DFT results

[r²SCAN] Ta solute at the (112̄3)[11̄00] symmetrical tilt grain boundary in hcp Ru, Γ = 1/0.83 atoms/nm² (remark: not checked against measurements; the host has moments that may be an artifact): free-surface segregation energy, ΔE_seg^FS, relative to substitutional solute in bulk Ru, for the lowest-energy site on either fracture surface (negative = segregation favored) = -0.54 eV
[r²SCAN] Ni at the coincidence interface of Ru(0001) with β-Si3N4(0001), one solute atom per 1.58 nm², matched at 25:3 surface cells, rotated by 30°, Si3N4 strained by 2.6% and 2.6% (remark: not checked against measurements; an idealized interface, with no sites tried inside the Si3N4; includes a transfer of charge that parted faces wouldn't have): surface segregation energy E_seg^surf relative to substitution in bulk Ru, solute on the Si₃N₄ fracture surface (negative if bound) = -0.03 eV